Computed values

With PBE0-D3(BJ) on r2SCAN+rVV10 geometries, we obtain for the reaction Y-O + NH3 → Y-NH2 + H-O of one molecule with one Y-O bond in a-Y2O3 (2.33 Å bond (low-product choice), Y attacked with 7 O neighbours, leaving O with 4 Y neighbours at 103°, 132° and 139° to the bond) (remark: not checked against measurements; a learned potential made the glass; other bonds change too; the search is unsure in glasses with a metal; includes a lasting rearrangement of the glass) an energy of the pre-reaction complex relative to the gas-phase molecule and the bare glass of 0.06 eV. With r2SCAN on r2SCAN+rVV10 geometries, we obtain for a C atom (in C9H23HfN3; bonded to 3 H and C; one of 3 alike) of the adsorbed product of the step O-Hf(NEtMe)3* + O → O-Hf(NEtMe)2(NMeCHMe)* + OH (earlier: Hf(NEtMe)4 binds at O-H and loses NEtMe as HNEtMe) on hydroxylated m-HfO2(-111) with terminal and bridging OH coverages of 2.3 and 2.3 nm⁻² (surface coverage 0.76 nm⁻²) (remark: the product may have lower forms) a ground-state q_Bader(C) of 0.03 e, a Bader charge on C in the core-hole state, including the charge of the hole of -1.08 e, a Bader electron gain ΔN of the adsorbate in response to core ionization (overestimates the transferred charge) of 0.13 and a highest minus lowest initial-state C 1s core-level shift (CLS) among like atoms of 0.11 eV. With r2SCAN+rVV10//rev-vdW-DF2, we obtain for the reaction Al(C2H5)2(EtCp)* → Al(C2H5)(EtCp)* + C2H5* on Al-terminated RuAl(100) (remark: the same calculation in rev-vdW-DF2 missed its lab check; an adsorbate's ring lies on the surface, and has nearly left its metal) an E_a from the adsorbed reactant of 0.86 eV. Calculations on a Zr atom (bonded to 6 O at 2.09 to 2.22 Å; 2.2 Å from the defect's centre; 2.6 Å into the amorphous ZrO2 from the interface) at an O vacancy (charge -1; spin moment 1 μB; 1.9 Å into the amorphous ZrO2 from the interface) in a stack of a-ZrO2/a-Al2O3 stack with hybrid DFT (HSE06) (remark: one small model of the interface) yield a Zr IAO charge (ground state) of 1.44 e. Calculations on the etch step (*GeH)(*Si)2SiH + HCl(g) → (*Si)2SiHCl + *GeH2 (HCl breaking the Si-Ge dimer bond) on H-covered Si0.5Ge0.5(100) surface (2×1, 1 H on each dimer atom) (silicon atom with starting bonds of 1.49 Å to hydrogen, 2.35 and 2.36 Å to silicon and 2.46 Å to germanium, losing the 2.46 Å bond, 1.22 nm² simulation cell) with r2SCAN+rVV10 (remark: its k-points omit Γ, so the gap may be too wide; one random arrangement of the alloy) yield a slab valence band maximum (VBM) including surface states, relative to vacuum, before reaction of -5.06 eV, an energy of the lowest unoccupied state of the initial slab, referenced to vacuum of -3.38 eV, a highest occupied energy level of the slab relative to vacuum after the reaction step and removal of any gaseous product of -5.23 eV and a bottom of the slab's unoccupied states relative to vacuum at the end of the step, with any evolved gas removed of -3.50 eV. Calculations on the surface step with line direction [1-12] on the (110) plane of Rh (rhodium) (Fm-3m) (vicinal model: unreconstructed (7 5 -1), single-height steps, terrace width = 6.5 Å) with DFT-PBEsol (remark: the same calculation in r2SCAN+rVV10 missed its lab check) yield an energy to form one repeat length of step edge of 293 meV and a step formation energy β per unit length of 63.4 meV/Å. With rev-vdW-DF2, we obtain for AlH(CH3)2 adsorbed on (110)-oriented, Al/Rh-terminated RhAl after predeposition of 15.8 Al atoms per nm² (slab cell with a surface area of 1.01 nm²) (remark: this method missed its lab check on clean surfaces) an adsorption energy E_ads (negative = bound) of -1.49 eV. Calculations on Ca on La's site next to N on O's site in rhombohedral LaAlO3 (R-3c) (in its lowest form at each charge) with hybrid DFT (HSE06) (remark: rough, as the host's stress is far from linear; depends on the cell's size; not checked against measurements) yield a ΔV_rel (q = +3, E_F = E_V) of 9.7 Å3 and a ΔV_rel (q = +3, E_F = E_C) of 5.3 Å3. With DFT (r2SCAN), we obtain for a Zn atom (bonded to 4 O; 3.23 Å from the defect) at interstitial H (charge -1; as a hydroxyl; nearest metals Zn at 2.4 Å, Zn at 2.9 Å, In at 2.9 Å, Zn at 2.9 Å and In at 3.0 Å) in In-Zn-O in the amorphous phase (In:Zn at. ratio 1:3) (remark: not checked against measurements; a learned potential made the glass; it may ionize in a larger cell; metals trap two of the electrons, and in HSE06 such forms are almost never as stable as charge +1; includes a lasting rearrangement of the glass; without the cell's charged background, about 0.2 eV higher per unit of positive charge; with the core hole its sign may differ) a Zn 1s BE shift (initial state only) vs. mean Zn BE of the defect-free film of -0.14 eV and a Zn 1s binding energy shift in the initial-state approximation, relative to the same atom without the defect of 0.22 eV. With ωB97X-D3(BJ), we obtain for the WOCl3I + HI → WOCl2I2 + HCl TS (protolysis, gas phase) (on the singlet potential energy surface) a r(H–Cl) for the bond being formed of 1.86 Å and a Mayer bond order of the developing hydrogen–chlorine bond of 0.20. Calculations on an In atom (bonded to 5 O at 2.06 to 2.28 Å) in amorphous mixed oxide of indium, gallium and zinc in the atomic proportions 5:1:6 (quenched structure 5, no defects) with DFT (r2SCAN) (remark: such values missed their lab check, which had only other elements; a learned potential made the glass) yield a C_Q (e²qQ/h) of ¹¹⁵In of 184 MHz and an electric field gradient asymmetry parameter of 0.59. Calculations on Os on Ti's site in tetragonal SrTiO3 (I4/mcm) (charge +2, spin 1, about C1 symmetry, nucleus: O with 1 Os at 1.88 Å, 1 Ti at 2.12 Å and 2 Sr at 2.71 to 2.79 Å, 1.88 Å from the atom with the most spin, mean of 2 alike) with DD-PBE0 on HSE06 geometries (remark: some of the distortion may be the host's own) yield a ¹⁷O Fermi contact term of -2.17 MHz, an anisotropic ¹⁷O hyperfine coupling constant b (A∥ = a + 2b) of -8.60 MHz and a local spin population from Voronoi analysis of 0.094 electrons. Calculations on the N–P complex (N_O–P_Si) in hafnon (hafnium silicate) (charge +1, spin 1/2, about Cs symmetry, nucleus: Si with 4 O at 1.62 to 1.63 Å, 4.05 Å from the atom with the most spin) with DD-PBE0 on HSE06 geometries yield a local spin population from Voronoi analysis of 0.000 electrons. Calculations on Pt on Y's site in YAl3N4 (Cm) (an ordered alloy) with DD-RSH-CAM yield an emission bandwidth at 300 K for hole capture by a center of charge -1 of 0.51 eV. Calculations on the band of the bend of OH bonded to Hf and Si (one mode per cell) at the reacting site after the step O-HfI3* + H2S → O-HfI2(SH)* + HI (earlier: HfI4 binds at O-H and loses I as HI) on hydroxylated (101) face of α-cristobalite SiO2 with 4.9 OH nm⁻² present as single silanols (1.6 nm² per periodic cell) with DFT-PBEsol (remark: not checked against measurements; the product may have lower forms; rough, from few k-points) yield an IR band intensity per simulation cell (sum over both field directions parallel to the surface) of 110 km/mol. With TASK on r2SCAN geometries, we obtain for AlP (F-43m) at a substitutional Be doping level of 7.6×10²⁰ cm⁻³ (Al-site dopant fraction x = 3.12%) (periodic charge-neutral doping, pristine r2SCAN lattice constants, SOC not included) (remark: the same calculation in HSE06 missed its lab check) an optical m* for p-type carriers of 0.636 mₑ and an intraband plasma frequency of 1.28 eV.